Calculated properties

| Formula | Symmetry | System | Functional | Work function [eV] | lab value |
|---|---|---|---|---|---|
| rhombohedral ErAl3Ge3 | R-3 | (0001) face | DFT-r2SCAN | 2.25 | - |
| orthorhombic VTe3 | Cmcm | (010) face | r2SCAN+rVV10 | 5.00 | - |
| tetragonal Th4ZrAgIn2 | I4/mcm | (321) face | DFT-r2SCAN | 3.58 | - |
| cubic Ni20Sn3B6 | Fm-3m | (110) face, treated as non-magnetic | DFT-r2SCAN | 4.79 | - |
| monoclinic K3Sc8S12 | P2/m | (001) face | DFT-r2SCAN | 1.34 | - |
| monoclinic Pd5B2 | C2/c | (311) face | DFT-r2SCAN | 4.82 | - |
| trigonal Hf10Ga7 | P-31m | (2-1-12) face | DFT-r2SCAN | 4.12 | - |
| orthorhombic ZrPdSb | Pnma | (101) face | DFT-r2SCAN | 3.78 | - |
| Th2CAs | P63/mmc | (10-13) surface | r2SCAN+rVV10 | 3.23 | - |
| ScNiCu2 | Pmmn | (211) surface, no spin | DFT-r2SCAN | 3.94 | - |
| Li2PdAl | F-43m | (110) surface | DFT-r2SCAN | 3.84 | - |
| cubic KCuGe | P213 | (210) face | DFT-r2SCAN | 2.30 | - |
| monoclinic Rh3Bi4 | C2/m | (10-1) face | DFT-r2SCAN | 4.09 | - |
| tetragonal HfTa2N | P4/nmm | (110) face | DFT-r2SCAN | 4.03 | - |
| tetragonal Ir2GaGe2 | P-4c2 | (112) face | DFT-r2SCAN | 4.69 | - |
| orthorhombic Y2GaHf3N3 | Cmcm | (130) face | DFT-r2SCAN | 3.31 | - |
| monoclinic Ta2Co2GeSi | P21/m | (013) face, treated as non-magnetic | DFT-r2SCAN | 4.47 | - |
| ZrGaAl2 | I4/mmm | (101) surface | DFT-r2SCAN | 4.50 | - |
| monoclinic Sr4ON | P2/m | (001) face | DFT-r2SCAN | 3.59 | - |
| tetragonal diiron boride | I4/mcm | (111) face | DFT-r2SCAN | 4.31 | Fe2B (I4/mcm): work function 3.3 eV |
| monoclinic CsRuIr2As3 | C2 | (001) face | DFT-r2SCAN | 1.53 | - |
| tetragonal Ti2CO | I41/amd | (100) face | DFT-r2SCAN | 2.74 | - |
| TaV3Ru6 | P21/m | (001) surface | DFT-r2SCAN | 4.31 | - |
| hexagonal Sc2Mg3Sn3 | P63/mcm | (0001) face | DFT-r2SCAN | 3.32 | - |